Simulation summary

Compound & Case & Functional & Remark & Segregation energy from interstitial solution in bulk aluminum to the energetically most favourable site (negative if bound) [eV] \\
\hline
H segregated at the Σ5 (210)[001] symmetric tilt grain boundary in fcc Al & one solute atom per 0.89 nm² & r²SCAN & this method missed its lab check & -0.36 \\